Computed values

crystal & system & theory & remark & quadrupole coupling C_Q of ⁶⁷Zn [MHz] \\
\hline
am-InGaZnO4 & Zn atom (bonded to 5 O; 3.98 Å from the defect) at interstitial H (charge -1; as a hydroxyl; nearest metals In at 2.5 Å, Ga at 2.6 Å, Ga at 2.7 Å, In at 2.8 Å and Ga at 2.9 Å) & HSE06 on r2SCAN geometries & such values missed their lab check; a learned potential made the glass; metals trap two of the electrons, and in HSE06 such forms are almost never as stable as charge +1; the sign means little, as η is near 1 & -41.4 \\